Calculations on zirconium trialuminide in I4/mmm, no. 139 (D0_23 structure, 0.2 at.% excess Al) with r²SCAN + dilute-defect thermodynamics (remark: this method missed its lab check on diffusion in compounds; may not be converged with the cell's size) yield an effective activation energy at 300 °C of diffusion by the Zr antisite-vacancy pair, formation plus migration (along c) of 8.13 eV.